First-principles data

compound  space group  case  theory  remark  result
Ca₄MgTe₅ (112̄0) surface  R3̄m, rhombohedral  8.8 Å thick film  TASK  -  computed Eg^dir 3.046 eV
SnInSbTe4  R3m  sheet, 2 layers  LDA  doubtful: the gap is so narrow that the bands may be crossed or inverted  computed Eg^dir 0.393 eV
Cs₂TeCl₄I₂  I4/mmm, tetragonal  -  HSE06  -  computed Eg^dir 2.782 eV; mh* (harmonic average over directions) 1.528 mₑ
La2ZnPtO6  P21/c  -  HISS  -  computed Eg^dir 4.276 eV; mh* (harmonic average over directions) 1.854 mₑ
Rb₂K₂BeAs₂  -  film with its surfaces parallel to the (112̄0) planes, ≈8-Å-thick layer with the outermost Be substituted by Zn, indices in the ordered crystal's lattice basis  HSE06  -  computed Eg^dir 0.767 eV
zirconium disulfide (001) surface  Fd3̄m, cubic  7.7 Å thick film  HISS  -  computed Eg^dir 1.847 eV
disilicon carbide (110) surface  I4₁/amd, tetragonal  4.6 Å thick film  HSE03  -  computed Eg^dir 0.581 eV
MgCd₂STe₂ (112̄0) surface  P3m1, trigonal  8.8 Å thick film  HSEsol  -  computed Eg^dir 2.435 eV